Computed values

* HgIn2SnS6 [I4_1/amd, #141], Ag interstitial: r2SCAN (remark: may include the filling of a band) Ag binding energy (one added atom) 0.03 eV
* Mg2SnSe4 [P2/m, #10], Ag interstitial: r2SCAN (remark: in a cell of 49 atoms, may include the filling of a band) Ag binding energy (one added atom) 0.05 eV
* Ba25SnF54 [P1, #1], Ag interstitial: r2SCAN Ag binding energy (one added atom) -1.05 eV, ΔV on adding one Ag atom -22.1 Å3, net spin moment change of the simulation cell after inserting one silver atom 1 Bohr magnetons
* rutile GeO2, Ag interstitial: r2SCAN (remark: may include the filling of a band) Ag binding energy (one added atom) -7.94 eV
* Li3Cd20SbSe24 [R3], interstitial Ag: r2SCAN+rVV10 Ag binding energy (one added atom) -0.01 eV, ΔV on adding one Ag atom 9.6 Å3, net spin moment change of the simulation cell after inserting one silver atom 1 Bohr magnetons
* Li3VSe4 [I-42m, #121], Ag interstitial: r2SCAN+rVV10 (remark: with one Li atom pushed out of its site, may include the filling of a band) Ag binding energy (one added atom) -0.12 eV
* In2Cr3O12 [R-3, #148], Ag interstitial: r2SCAN (remark: may include the filling of a band) Ag binding energy (one added atom) -0.39 eV
* ordered Cd0.75Zn0.25Se [P-43m, #215], Ag interstitial: r2SCAN+rVV10 (remark: may include the filling of a band) Ag binding energy (one added atom) -1.86 eV
* HgScInSnS6 [I4_1md, #109], Ag interstitial: r2SCAN+rVV10 (remark: may include the filling of a band) Ag binding energy (one added atom) 0.10 eV
* Mg9In2N8 [C2, #5], Ag interstitial: r2SCAN (remark: may include the filling of a band) Ag binding energy (one added atom) -1.26 eV
* Na3VSe4 [Pna2_1, #33], Ag interstitial: r2SCAN+rVV10 Ag binding energy (one added atom) -0.07 eV, ΔV on adding one Ag atom 22.1 Å3, net spin moment change of the simulation cell after inserting one silver atom 1 Bohr magnetons
* Cs4Tl2PbHg8CdS16 [F222, #22], Ag interstitial: r2SCAN Ag binding energy (one added atom) -0.18 eV, ΔV on adding one Ag atom 28.6 Å3, net spin moment change of the simulation cell after inserting one silver atom 1 Bohr magnetons
* Li2PbCd13Se16 [I-42m, #121], Ag interstitial: r2SCAN+rVV10 (remark: may include the filling of a band) Ag binding energy (one added atom) -0.21 eV
* Sn4Se3S5 [R3m], interstitial Ag: r2SCAN (remark: may include the filling of a band) Ag binding energy (one added atom) 0.09 eV
* K2Na2TlHg2VS8 [P2, #3], Ag interstitial: r2SCAN+rVV10 Ag binding energy (one added atom) -0.66 eV, ΔV on adding one Ag atom 29.0 Å3, net spin moment change of the simulation cell after inserting one silver atom 1 Bohr magnetons
* ordered In2Se2.5S0.5 [I-4m2, #119], Ag interstitial: r2SCAN+rVV10 (remark: may include the filling of a band) Ag binding energy (one added atom) 0.15 eV
* In4SnSe2S6 [Cm, #8], Ag interstitial: r2SCAN (remark: may include the filling of a band) Ag binding energy (one added atom) 0.15 eV
* Mg30SiTe32 [Cm], interstitial Ag: r2SCAN+rVV10 Ag binding energy (one added atom) 0.16 eV, ΔV on adding one Ag atom 25.6 Å3, net spin moment change of the simulation cell after inserting one silver atom 1 Bohr magnetons